DFT results

Formula  Case  Functional  Remark  Result
Si DB backed by three C atoms near the 4H-SiC(0001)/Al$_{2}$O$_{3}$ interface  0.8 Å into the 4H-SiC from interface 1, the Si face, (0001), of 4H-SiC against Al2O3, total charge 0, reaction: Si• + H2O → Si-OH + H  LC-ωPBE  one path at one site in one model; an end point may not be fully relaxed; more than one step, with one saddle converged; not checked against measurements  forward barrier height 0.65 eV
defect complex of an oxygen vacancy and an added nitrogen atom near the a-Al$_{2}$O$_{3}$/a-InGa$_{3}$Zn$_{2}$O$_{8}$ heterointerface  4.9 Å deep in a-InGa$_{3}$Zn$_{2}$O$_{8}$, measured from interface 1  DFT-r2SCAN  one site in one model; the glass itself may hold the carrier; a lower electronic state wasn't relaxed; includes a wider rearrangement of the stack; the same calculation in HSE06 missed its lab check  (+3/+2) charge transition level above the a-InGa$_{3}$Zn$_{2}$O$_{8}$ VBM 0.48 eV